{"formula": "Sc4HfZrIn2", "sg": "#139", "xc": "LAK", "remark": "doubtful: it includes the strain energy of another functional's geometry", "ΔH_mix relative to Sc2ZrIn (P4/mmm) and Sc2HfIn (P4/mmm) [meV atom⁻¹]": 1.122}